{"compound": "MgSc2GeO6", "space_group": "R3", "method": "r2SCAN meta-GGA", "static dielectric constant κ": 14.6}
{"compound": "In4Al2NSb5", "space_group": "Pm", "method": "DFT-LDA", "remark": "doubtful: it includes the strain energy of another functional's geometry", "E_form [eV per atom]": -0.03}
{"compound": "Co4Rh", "space_group": "I4/m", "method": "r2SCAN meta-GGA", "total magnetic moment per atom [μB per atom]": 1.72}
{"compound": "ordered In1.5Al0.5NP", "space_group": "Amm2", "method": "HSE06 hybrid DFT", "volume per atom [A^3/atom]": 18.7}
{"compound": "SnGe", "space_group": "P3m1", "system": "-0.75% biaxial strain in the (11-20) plane", "method": "GGA-PBEsol", "volume per atom [A^3/atom]": 28.3}
{"compound": "ordered In0.5Ga0.5BAs2", "space_group": "Amm2", "system": "on the lattice of InGaB2P4", "method": "HSE06 hybrid DFT", "remark": "without LO-TO splitting", "highest Γ-point phonon frequency [cm^-1]": 687}
{"compound": "Janus SnSSe", "space_group": "P3m1", "system": "+3% uniaxial strain along [11-20], other dimensions held", "method": "r2SCAN+D3(BJ)", "energy difference ΔE with respect to the unstrained lattice [meV per atom]": 7.632, "uniaxial normal stress (compression negative) [GPa]": 3.248}
{"compound": "SnPb2SSeTe", "space_group": "Amm2", "method": "HSE06 hybrid DFT", "E_form [eV per atom]": -0.44}
{"compound": "MoNb2Si2", "space_group": "P4/mbm", "method": "r2SCAN meta-GGA", "electron-phonon resistivity at 300 K [μΩ-cm]": 41.0}
{"compound": "Hf4Te3Se", "space_group": "C2", "method": "SG4", "volume per atom [A^3/atom]": 21.7}
{"compound": "Ta2Cu", "space_group": "I4/mmm", "method": "GGA-PBEsol", "theoretical band gap [eV]": 0.00}
{"compound": "SrAg2GaSn", "space_group": "Imm2", "method": "r2SCAN meta-GGA", "Debye temperature ΘD from the average sound velocity [K]": 210.4}
{"compound": "Ir3Ge", "space_group": "I4/mcm", "method": "PET-MAD-S 1.6 (machine-learned potential)", "B0 [GPa]": 251}
{"compound": "MgTaRh2", "space_group": "Fm-3m", "method": "r2SCAN+rVV10", "DOS within ~0.2 eV of EF [states/eV per atom]": 0.716, "mean Fermi speed [10⁵ m/s]": 3.352}
{"compound": "ScTa5", "space_group": "P-62m", "method": "HSE06 hybrid DFT", "remark": "doubtful: it includes the strain energy of another functional's geometry", "E_form [eV per atom]": 0.28}
{"compound": "BaGa4Zn3", "space_group": "P4/mmm", "method": "r2SCAN+SOC", "DOS within ~0.2 eV of EF [states/eV per atom]": 0.373}